Simulation summary

## trigonal MgScB [No. 164]
r²SCAN results
ε1 at 633 nm: -12
Im(ε) at 633 nm: 20

## triclinic V2P4S13 [No. 2]
r2SCAN+rVV10 results
in-plane hole effective mass: 6.3 m0
hole DOS mass mdh: 5.4 m0
effective density of states at the valence band edge at 300 K: 3.2e+20 per cm³
VB1–VB2 splitting in the spin channel of the VBM: 0.08 eV
energy spacing ΔE between the α- and β-spin valence-band tops: 0.02 eV

## Y4Al2O9 [P21/c]
r²SCAN results
elastic modulus c11: 230 GPa
elastic modulus c12: 74.0 GPa
elastic modulus c13: 83.6 GPa
elastic modulus c22: 227 GPa
elastic modulus c23: 89.1 GPa
elastic modulus c33: 217 GPa

## Mn2Pd4GaSn [R-3m]
r²SCAN results
DOS(EF): 0.34 per eV per atom

## monoclinic TlBBr3 [No. 14]
r2SCAN+rVV10 results
calculated band gap Eg: 3.7 eV

## orthorhombic AgLaCaSe2S [No. 63]
r2SCAN+rVV10 results
me*: 0.99 m0

## tetragonal Zn4Rh5Mg [No. 123]
r²SCAN results
wavelength of the dip in reflectivity: 600 nm
R at the reflectance dip: 44 %

## tetragonal Au4CuMg5 [No. 123]
r²SCAN results
average Bader volume of Mg: 5.7 Å³
average Bader volume of Cu: 24.6 Å³
average Bader volume of Au: 29.3 Å³

## rhombohedral CdNdPO [No. 166]
r²SCAN results
remark: 4f levels left out
energy above the ground-state hull: 0.0 meV atom⁻¹
density: 6.40 g/cm³

## rhombohedral graphite (carbon)
r2SCAN+rVV10 results
ΔEf: 0.0 eV atom⁻¹
lab value: C (diamond, Fd-3m): formation enthalpy 1.9 kJ/mol, or 0.0197 eV/atom (from graphite)

## tetragonal IrNb2B2 [No. 127]
r²SCAN results
cell volume per atom: 12 A^3/atom

## hexagonal La3Te5 [No. 193]
r2SCAN+rVV10 results
ħω_p (intraband, unscreened): 2.86 eV
lowest of the three principal unscreened plasma energies: 0.22 eV
first (lowest) plasmon energy: 1.32 eV
interband threshold energy Eib: 1.31 eV
width Δ(ħω) of the transparency band above the plasmon: 0.00 eV
αs (opaque sample): 62 %

## KZnCrTe3 [P21/m]
r2SCAN+rVV10 results
hole eff. mass (6° from [101]): 0.29 m0
b-axis hole mass mh,b: 1.6 m0
[10−1] hole mass: 3.7 m0

## monoclinic OsSrO5 [No. 9]
r²SCAN results
cell volume per atom: 14 A^3/atom

## tetragonal In5PtPd4 [No. 123]
r²SCAN results
plasma frequency ωp: 7.23 eV
Fermi-surface rms average of vF: 10.7 ×10⁵ m/s
ρ0 × λ: 10.2 ×10⁻¹⁶ Ω m²
lowest plasma frequency ωp: 6.91 eV
largest principal plasma frequency: 7.38 eV
ρλ product along the best axis: 9.73 ×10⁻¹⁶ Ω m²

## CaHgSiO4·H2O [Cc]
r2SCAN shifted to the HSE06 gap results
RI at 589 nm (close to the ab-plane normal): 1.76
refractive index at 589 nm in a direction 5° from the a axis: 1.80
refractive index n along [010] at λ = 589 nm: 1.86

## rhombohedral Cs2B12Br12 [No. 148]
r2SCAN with spin–orbit coupling results
spin splitting of the valence band: 0.00 meV
valence-band spin-splitting strength αv: 0.00 eV Å
SOC-induced conduction-band spin splitting: 0.00 meV
spin-splitting parameter α of the conduction band: 0.00 eV Å

## triclinic Ba2Se3O8 [No. 2]
r²SCAN results
calculated lowest direct bandgap: 3.84 eV

## tetragonal Ru3TiZr2 [No. 123]
r²SCAN results
ρ × λ (worst axis): 18.0 ×10⁻¹⁶ Ω m²

## monoclinic Ni2La2Ge2C [No. 12]
r²SCAN results
average Bader volume of La: 21.9 Å³
average Bader volume of Ni: 14.4 Å³
average Bader volume of Ge: 22.4 Å³
average Bader volume of C: 13.2 Å³

## tetragonal silica [No. 140]
r2SCAN shifted to the HSE06 gap results
refractive index extrapolated to infinite wavelength: 1.38
high-frequency dielectric constant ε∞: 1.91
n(589 nm): 1.39
long-wavelength refractive-index anisotropy: 0.001
optical birefringence at 589 nm: 0.001
Abbe number: 87
lab value: SiO2 (amorphous): electronic permittivity 2.25; SiO2 (quartz (amethyst), P3121): size of the birefringence 0.009 (single crystal); SiO2 (quartz, P3121): refractive index 1.542 (red light)

## trigonal VInRbCl6 [No. 163]
r2SCAN+U+rVV10 results
maximum integrated spin magnetization within an atomic sphere: 2.47 μ_B

## tetragonal Zn5SrBa4 [No. 123]
r²SCAN results
colour parameter L*: 82
colour parameter a*: -2
CIE 1976 b* coordinate: -5
C* (CIELAB color): 6

## C15 CaAl2 [Fd-3m]
r²SCAN results
compression modulus: 61 GPa
lab value: bulk modulus 47 GPa